Simulation summary

Q: What does HSE06-D3(BJ)//r2SCAN+rVV10 give for the reaction Zr(hfac)* + F* + Hhfac(g) → Zr(hfac)2* + HF(g) at a top Zr atom (originally bonded to 6 F; already out on the surface, 6.4 Å from its lattice site) on fluorinated (-111) surface of monoclinic ZrO2 with 18.0 F atoms per nm² (in a rebuilt form of the surface, 1.33 nm² cell) (remark: not checked against measurements; crowded by its periodic images; the last uptake includes an O atom's return to its site; the surface has many rebuilt forms, and lower ones may exist; the surface is metastable, as it has a lower form)?
A: The ligand-uptake reaction energy is -0.83 eV.

Task: estimate the RPBE//r2SCAN+rVV10 result for the reaction Ag(CO)* + CO(g) → Ag(CO)2* at a top Ag atom (originally bonded to 4 Cl) on AgCl(100) (1.81 nm² cell) (remark: not checked against measurements; a state may be metastable; the whole slab distorted, so it may not be the real surface).
Answer: ligand-uptake reaction energy -0.03 eV

Task: estimate the r2SCAN+rVV10 result for the reaction Ge(acac)3* + Hacac(g) → Ge(acac)4* + H* (on O) at a top Ge atom (originally bonded to 5 O) on clean (110) facet of rutile-structured GeO2 (1.43 nm² cell) (remark: not checked against measurements; crowded by its periodic images; sensitive to the slab's thickness).
Answer: ligand-uptake reaction energy -0.32 eV

Task: estimate the RPBE//r2SCAN+rVV10 result for the reaction Y(OCH3)* + F* + Si(CH3)3(OCH3)(g) → Y(OCH3)2* + SiF(CH3)3(g) at a top Y atom (originally bonded to 8 F) on YF3(010) (1.66 nm² cell) (remark: not checked against measurements).
Answer: ligand-uptake reaction energy 0.19 eV

Q: What does HSE06-D3(BJ)//r2SCAN+rVV10 give for the reaction Pb* + F* + SiBr4(g) → PbBr* + SiFBr3(g) at a top Pb atom (originally bonded to 7 F) on β-PbF2(111) (1.35 nm² cell) (remark: not checked against measurements; may include a rearrangement of the surface)?
A: The ligand-uptake reaction energy is -0.92 eV.

Q: What does r2SCAN+rVV10 give for the reaction Si* + F* + Hdmae(g) → Si(dmae)* + HF(g) (dmae = 2-dimethylaminoethoxide) at a top Si atom (originally bonded to 3 N and 1 F) on β-Si3N4(0001) (θ_F = 6.0 nm⁻², θ_NH = 6.0 nm⁻²) (1.50 nm² cell) (remark: not checked against measurements)?
A: The ligand-uptake reaction energy is 0.13 eV.

Task: estimate the RPBE//r2SCAN+rVV10 result for the reaction Al* + en(g) → Al(en)* (en = ethylenediamine) at a top Al atom (originally bonded to 6 F) on α-AlF3(01-12) at its sixfold site (1.92 nm² cell) (remark: not checked against measurements).
Answer: ligand-uptake reaction energy -2.27 eV

Q: What does RPBE//r2SCAN+rVV10 give for the reaction Sn* + F* + NH3(g) → Sn(NH2)* + HF(g) at a top Sn atom (originally bonded to 5 O and 1 F) on fluorinated rutile SnO2(110), with 9.3 F per nm² (1.29 nm² cell) (remark: not checked against measurements; a state may be metastable; sensitive to the slab's thickness)?
A: The ligand-uptake reaction energy is 0.43 eV.

Task: estimate the rev-vdW-DF2//r2SCAN+rVV10 result for the reaction Pd(THF)* + THF(g) → Pd(THF)2* at a top Pd atom (originally bonded to 4 Cl) on (110) face of alpha-PdCl2 (1.55 nm² cell) (remark: not checked against measurements; a state may be metastable).
Answer: ligand-uptake reaction energy -0.60 eV

Q: What does HSE06-D3(BJ)//r2SCAN+rVV10 give for the reaction Zr(CH3CN)* + CH3CN(g) → Zr(CH3CN)2* at the added Zr atom (originally bonded to 6 F) on β-ZrF4(100) with one added ZrF4 unit (1.54 nm² cell) (remark: not checked against measurements)?
A: The ligand-uptake reaction energy is -1.12 eV.

Task: estimate the r2SCAN+rVV10 result for the reaction Sr* + F* + CF3COOH(g) → Sr(CF3COO)* + HF(g) at a top Sr atom (originally bonded to 7 F) on SrF2(111) (1.29 nm² cell) (remark: not checked against measurements).
Answer: ligand-uptake reaction energy -0.14 eV

Task: estimate the HSE06-D3(BJ)//r2SCAN+rVV10 result for the reaction Ga(OH)* + Cl* + H2O(g) → Ga(OH)2* + HCl(g) at a top Ga atom (originally bonded to 3 N and 2 Cl) on GaN(0001), with three Cl for every four top Ga atoms (1.05 nm² cell) (remark: not checked against measurements; the polar slab has an unscreened field).
Answer: ligand-uptake reaction energy 0.40 eV

Q: What does RPBE//r2SCAN+rVV10 give for the reaction Zr(OCH3)3* + F* + Si(CH3)3(OCH3)(g) → Zr(OCH3)4* + SiF(CH3)3(g) at a top Zr atom (originally bonded to 6 F) on β-ZrF4 (-111) facet (1.80 nm² cell) (remark: not checked against measurements; a state may be metastable)?
A: The ligand-uptake reaction energy is 0.30 eV.

Task: estimate the RPBE//r2SCAN+rVV10 result for the reaction GaI2* + F* + SiI4(g) → GaI3* + SiFI3(g) at the added Ga atom (originally bonded to 6 F) on GaF3(01-12) with one added GaF3 unit (2.01 nm² cell) (remark: not checked against measurements; a state may be metastable).
Answer: ligand-uptake reaction energy -0.63 eV

Task: estimate the RPBE//r2SCAN+rVV10 result for the reaction Sc(Me2amd)2* + F* + H(Me2amd)(g) → Sc(Me2amd)3* + HF(g) (Me2amd = N,N'-dimethylacetamidinate) at a top Sc atom (originally bonded to 6 F) on ScF3(100) at its sixfold site (1.62 nm² cell) (remark: not checked against measurements; a state may be metastable).
Answer: ligand-uptake reaction energy 2.19 eV

Q: What does rev-vdW-DF2//r2SCAN+rVV10 give for the reaction In(OiPr)* + F* + iPrOH(g) → In(OiPr)2* + HF(g) at a top In atom (originally bonded to 6 F) on InF3(01-12) (1.17 nm² cell) (remark: not checked against measurements; a state may be metastable)?
A: The ligand-uptake reaction energy is 0.28 eV.

Q: What does RPBE//r2SCAN+rVV10 give for the reaction InCl3* + CO(g) → InCl3(CO)* at a top In atom (originally bonded to 5 O) on bare bixbyite-type In2O3(111) (1.78 nm² cell) (remark: not checked against measurements; a state may be metastable; the last uptake includes an O atom's return to its site)?
A: The ligand-uptake reaction energy is -0.28 eV.

Q: What does RPBE//r2SCAN+rVV10 give for the reaction Ti* + Hdmae(g) → Ti(dmae)* + H* (on O) (dmae = 2-dimethylaminoethoxide) at a top Ti atom (originally bonded to 5 O) on clean (110) facet of rutile-structured TiO2 (1.15 nm² cell) (remark: not checked against measurements; sensitive to the slab's thickness)?
A: The ligand-uptake reaction energy is -0.15 eV.

Q: What does r2SCAN+rVV10 give for the reaction Sn* + F* + CF3COOH(g) → Sn(CF3COO)* + HF(g) at a top Sn atom (originally bonded to 6 F) on SnF4(001) (1.65 nm² cell) (remark: not checked against measurements)?
A: The ligand-uptake reaction energy is 0.08 eV.

Task: estimate the r2SCAN+rVV10 result for the reaction Ca* + F* + SiI4(g) → CaI* + SiFI3(g) at a top Ca atom (originally bonded to 7 F) on CaF2(111) (1.52 nm² cell) (remark: not checked against measurements).
Answer: ligand-uptake reaction energy -0.77 eV

Task: estimate the ωB97M-V//r2SCAN+rVV10 result for the reaction Cd* + CO(g) → Cd(CO)* at a top Cd atom (originally bonded to 7 F) on CdF2(111) (1.50 nm² cell) (remark: not checked against measurements).
Answer: ligand-uptake reaction energy -0.32 eV

Task: estimate the rev-vdW-DF2//r2SCAN+rVV10 result for the reaction Hf* + TMEDA(g) → Hf(TMEDA)* (TMEDA = tetramethylethylenediamine) at a top Hf atom (originally bonded to 6 F) on amorphous HfOF2 (1.39 nm² cell) (remark: not checked against measurements; one site of one small amorphous model).
Answer: ligand-uptake reaction energy -1.86 eV

Task: estimate the rev-vdW-DF2//r2SCAN+rVV10 result for the reaction Hf* + F* + HNMe2(g) → Hf(NMe2)* + HF(g) at a top Hf atom (originally bonded to 6 F) on HfF4(-111) (1.78 nm² cell) (remark: not checked against measurements).
Answer: ligand-uptake reaction energy 0.73 eV

Q: What does HSE06-D3(BJ)//r2SCAN+rVV10 give for the reaction Al* + F* + HCOOH(g) → Al(HCOO)* + HF(g) at a top Al atom (originally bonded to 3 F and 3 O) on fluorinated α-Al2O3(0001) with 10.2 F/nm² (in a rebuilt form of the surface, 1.37 nm² cell) (remark: not checked against measurements; the surface has many rebuilt forms, and lower ones may exist)?
A: The ligand-uptake reaction energy is -1.21 eV.